{"formula": "CuFe3Ni3", "sg": "R3m", "xc": "mBEEF", "remark": "doubtful: it includes the strain energy of another functional's geometry", "energy of formation [eV/atom]": 0.04}
{"formula": "Al1 Fe4 Hf3", "sg": "No. 166", "xc": "HSE06", "energy of formation [eV/atom]": 0.10}
{"formula": "CsCl-type BaO", "sg": "Pm-3m", "xc": "r2SCAN", "energy of formation [eV/atom]": -2.48, "expt.": "BaO (NaCl type, Fm-3m): formation enthalpy = -2.868 eV/atom (298 K)"}
{"formula": "Mo4 S3 Te5", "sg": "No. 8", "xc": "r²SCAN+rVV10", "energy of formation [eV/atom]": -0.56}
{"formula": "Hf1 N1 Zr2", "sg": "No. 65", "xc": "RPA@r²SCAN", "energy of formation [eV/atom]": -0.94}
{"formula": "Ag1 Ga1 Sc1", "sg": "No. 187", "xc": "r2SCAN", "energy of formation [eV/atom]": -0.48}
{"formula": "FePb", "sg": "P6/mmm", "xc": "MS2", "remark": "doubtful: it includes the strain energy of another functional's geometry", "energy of formation [eV/atom]": 0.25}
{"formula": "Cu3 Ge1 In2", "sg": "No. 38", "xc": "vdW-DF-C09", "energy of formation [eV/atom]": 0.19}
{"formula": "C3 N1 V2 Zr2", "sg": "No. 166", "xc": "HSE06", "remark": "doubtful: it includes the strain energy of another functional's geometry", "energy of formation [eV/atom]": -0.76}
{"formula": "Au5 Cr3", "sg": "No. 65", "xc": "PET-OMat-S (machine-learned potential)", "remark": "not the ground state", "energy of formation [eV/atom]": 0.13}
{"formula": "Hf1 Se6 Ti2", "sg": "No. 12", "xc": "HSE06+D3(BJ)", "remark": "doubtful: it includes the strain energy of another functional's geometry", "energy of formation [eV/atom]": -1.33}
{"formula": "Ge4 S1 Se1 Te2", "sg": "No. 12", "xc": "PBEsol", "energy of formation [eV/atom]": -0.15}